DFT results

Formula	System	Theory	Remark	Energy relative to the start at s = 0.08 Å [meV per 8-atom cell]	Energy relative to the start at s = 0.18 Å [meV per 8-atom cell]	Energy relative to the start at s = 0.27 Å [meV per 8-atom cell]	Energy relative to the start at s = 0.41 Å [meV per 8-atom cell]	Energy relative to the start at s = 0.51 Å [meV per 8-atom cell]
monolayer NbOCl2 in the NbOI2 structure	at +4% strain along the metal-oxygen chain axis with the other axis held, uniform polarization reversal at fixed lattice, s is the path length over all atoms	r2SCAN+rVV10	not checked against measurements	10.4	106.80	185.80	52.9	25.9